Simulation summary

a-GaZnO (Ga:Zn = 1:5), Zn atom (bonded to 5 O at 1.94 to 2.41 Å), defect-free, quenched sample 7 by r2SCAN (remark: such values missed their lab check; a learned potential made the glass) -> zinc-67 quadrupolar coupling C_Q 28.6 MHz, electric field gradient asymmetry parameter 0.72
amorphous multicomponent oxide with In, Ga and Zn cations in a mole ratio of 1:3:6, Zn atom (bonded to 4 O at 1.90 to 2.32 Å), defect-free, quenched sample 8 by r2SCAN (remark: such values missed their lab check; a learned potential made the glass; the sign means little, as η is near 1) -> zinc-67 quadrupolar coupling C_Q 31.2 MHz, electric field gradient asymmetry parameter 0.94